LDA gives Ge1 Sn7 Te8 [Cm] (remark: doubtful: it includes the strain energy of another functional's geometry) a mixing energy relative to SnTe and GeTe in the Pnma structure of 11.51 meV per atom.